Formula; Space group; System; Theory; Remark; Result; expt.
S4SnTi; P-3m1; (0001)-plane biaxial strain: +2.25%; PBEsol on HSE06 bands+SOC; doubtful; "orientation-averaged mobility of holes at 300 K 19.00 cm²/Vs; in-plane averaged hole mobility μh (strained plane, T = 300 K) 9.964 cm²/Vs; mobility of holes along the normal to the strained plane at T = 300 K 37.07 cm²/Vs"; -
AlAuHf; F-43m; -; PBEsol on HSE06 bands+SOC; doubtful; "orientation-averaged mobility of holes at 300 K 40.12 cm²/Vs; in-plane averaged hole mobility μh (strained plane, T = 300 K) 40.12 cm²/Vs; mobility of holes along the normal to the strained plane at T = 300 K 40.12 cm²/Vs"; -
molybdenum dinitride; P6_3/mmc; at 2.5 gigapascals; PBEsol on HSE06 bands+SOC; -; "orientation-averaged mobility of holes at 300 K 6133 cm²/Vs; hole mobility in the ab plane at 300 K 6088 cm²/Vs; c-axis hole mobility at 300 K 6224 cm²/Vs"; -
In2N4ScY; I-4m2; -; PBEsol on HSE06 bands+SOC; doubtful; "orientation-averaged mobility of holes at 300 K 49.68 cm²/Vs; hole mobility in the ab plane at 300 K 67.15 cm²/Vs; in-plane averaged hole mobility μh (strained plane, T = 300 K) 67.15 cm²/Vs"; -
AgSiP; R3m; -; PBEsol on HSE06 bands+SOC; -; "orientation-averaged mobility of holes at 300 K 90.14 cm²/Vs; hole mobility in the ab plane at 300 K 19.62 cm²/Vs; c-axis hole mobility at 300 K 231.2 cm²/Vs"; -
boron monoselenide; R-3m; (0001)-plane biaxial strain: -1%; PBEsol on HSE06 bands+SOC; doubtful; "orientation-averaged mobility of holes at 300 K 276.4 cm²/Vs; mobility of holes along the normal to the strained plane at T = 300 K 520.3 cm²/Vs"; -
KMg2RbSb2; P4mm; -; PBEsol on HSE06 bands+SOC; -; "orientation-averaged mobility of holes at 300 K 44.99 cm²/Vs; hole mobility in the ab plane at 300 K 65.20 cm²/Vs; c-axis hole mobility at 300 K 4.571 cm²/Vs"; -
2H-molybdenum(IV) telluride; -; -; PBEsol on HSE06 bands+SOC; -; "orientation-averaged mobility of holes at 300 K 93.20 cm²/Vs; hole mobility in the ab plane at 300 K 114.5 cm²/Vs; c-axis hole mobility at 300 K 50.67 cm²/Vs; in-plane averaged hole mobility μh (strained plane, T = 300 K) 114.5 cm²/Vs; mobility of holes along the normal to the strained plane at T = 300 K 50.67 cm²/Vs"; -
magnesium tin nitride; I-42d; +2% [100] uniaxial strain; PBEsol on HSE06 bands+SOC; doubtful; "orientation-averaged mobility of holes at 300 K 37.85 cm²/Vs; hole mobility along the stress direction at 300 K 32.31 cm²/Vs; average hole mobility perpendicular to the stress at 300 K 40.62 cm²/Vs"; -
wurtzite beryllium telluride; -; -; PBEsol on HSE06 bands+SOC; -; "orientation-averaged mobility of holes at 300 K 788.4 cm²/Vs; c-axis hole mobility at 300 K 400.6 cm²/Vs; mobility of holes along the normal to the strained plane at T = 300 K 400.6 cm²/Vs"; BeTe (zincblende, F-43m): hole mobility = 20 cm²/(V s) (298 K)
Ge5Si; P3m1; -; PBEsol on HSE06 bands+SOC; doubtful; "orientation-averaged mobility of holes at 300 K 1895 cm²/Vs; hole mobility in the ab plane at 300 K 2028 cm²/Vs; c-axis hole mobility at 300 K 1628 cm²/Vs; hole mobility along the stress direction at 300 K 1628 cm²/Vs; average hole mobility perpendicular to the stress at 300 K 2028 cm²/Vs"; -
AlBP2; P-4m2; at 12 gigapascals; PBEsol on HSE06 bands+SOC; -; "orientation-averaged mobility of holes at 300 K 536.0 cm²/Vs; hole mobility in the ab plane at 300 K 537.0 cm²/Vs"; -
Si3Ge2Sn; I-4m2; -2.4% uniaxial strain along [001]; PBEsol on HSE06 bands+SOC; -; "orientation-averaged mobility of holes at 300 K 2288 cm²/Vs; hole mobility along the stress direction at 300 K 2097 cm²/Vs; average hole mobility perpendicular to the stress at 300 K 2383 cm²/Vs"; -
AlGa2InP4; P-4m2; -; PBEsol on HSE06 bands+SOC; -; "orientation-averaged mobility of holes at 300 K 183.4 cm²/Vs; hole mobility in the ab plane at 300 K 195.2 cm²/Vs; c-axis hole mobility at 300 K 159.8 cm²/Vs"; -
Si2Sn; I-4m2; (001)-plane biaxial strain: -1%; PBEsol on HSE06 bands+SOC; -; "orientation-averaged mobility of holes at 300 K 5119 cm²/Vs; in-plane averaged hole mobility μh (strained plane, T = 300 K) 5281 cm²/Vs"; -
GeSi3; P-6m2; -3% biaxial strain in the (0001) plane; PBEsol on HSE06 bands+SOC; doubtful; "orientation-averaged mobility of holes at 300 K 3829 cm²/Vs; in-plane averaged hole mobility μh (strained plane, T = 300 K) 5033 cm²/Vs"; -